DFT results

* Cu<sub>2</sub>ZnHfTe<sub>4</sub> in P-42m: PBE net magnetic moment μ 0.0 μB per atom
* Ba<sub>2</sub>NF in Pmmn: r2SCAN net magnetic moment μ 0.0 μB per atom
* Tl<sub>2</sub>TeO<sub>3</sub> in P3: r2SCAN net magnetic moment μ 0.0 μB per atom
* YInTeO<sub>6</sub> in P321: r2SCAN net magnetic moment μ 0.0 μB per atom
* Pd<sub>2</sub>HgP<sub>2</sub>S<sub>2</sub> in P2<sub>1</sub>/c: r2SCAN+rVV10 net magnetic moment μ 0.0 μB per atom
* Cr5B3 in I4/mcm: r2SCAN net magnetic moment μ 0.0 μB per atom
* ScCuH<sub>2</sub> in P4/mmm: r2SCAN net magnetic moment μ 0.1 μB per atom
* La<sub>2</sub>Sn<sub>2</sub>O<sub>7</sub> in Fd-3m: r2SCAN net magnetic moment μ 0.0 μB per atom
* ScZrRhZn in F-43m: PBEsol net magnetic moment μ 0.0 μB per atom
* LiBaBr<sub>3</sub> in Cmcm: r2SCAN+rVV10 net magnetic moment μ 0.0 μB per atom
* YCd<sub>2</sub> in P6/mmm: r2SCAN (remark: the magnetic order is undecided) net magnetic moment μ 0.1 μB per atom
* Rb<sub>2</sub>KO(NO<sub>2</sub>) in I4cm: r2SCAN+rVV10 net magnetic moment μ 0.0 μB per atom